| compound | system | theory | remark | result |
|---|---|---|---|---|
| atomic H adsorbed on Mo(110) precovered with 2.3 PhEt per nm² | 1.75 nm² cell, PhEt: ethylbenzene | r2SCAN+rVV10//rev-vdW-DF2 | the same calculation in rev-vdW-DF2 missed its lab check on clean surfaces | formation energy w.r.t. H$_2$ gas -0.79 eV |
| gaseous TiCpF3 | name: (cyclopentadienyl)trifluorotitanium | ωB97M-V//ωB97X-D3(BJ) | not checked against measurements | vertical ionization energy 9.95 eV; adiabatic ionization energy 9.38 eV; vertical EA 0.54 eV; EA (adiabatic) 1.37 eV; VDE of the anion 2.00 eV |